Simulation summary

Formula & Space group & System & Method & Result \\
\hline
LaNiAl & P$\bar{6}$2m & - & LDA & N(E) within ~0.2 eV of E$_F$ 0.756 states/eV per atom \\
Na2ThCl6 & P-31m & - & r2SCAN+D3(BJ) & harmonic average of the effective mass of holes over crystal directions 1.701 m_0; max. Γ phonon freq. (computed cell) 291.6 cm⁻¹ \\
TlGaSSe & P6$_3$mc & biaxial ε$_∥$ = +1.2%, (0001) plane & HSE06+D3(BJ) & V/N 25 Å³/atom \\
K$_2$LiSb & R3m & - & PET-MAD-S 1.6 (machine-learned potential) & lowest zone-center optical phonon frequency (negative if imaginary) 100.1 cm⁻¹ \\
RuAg & Pmma & - & HSEsol & V/N 15 Å³/atom \\
CsRbLi2Se2 & P4mm & - & r2SCAN & total (electronic + ionic) dielectric constant 8 \\
GaBAs$_2$ & R3m & biaxial ε$_∥$ = +1%, (10$\bar{1}$0) plane & r2SCAN & total energy per atom referenced to zero strain 2.484 meV atom⁻¹; half-trace of the in-plane stress tensor (compression negative) 2.189 GPa \\
CoPtNiSi3 & R3m & - & PET-OMat-S (machine-learned potential) & V/N 14 Å³/atom \\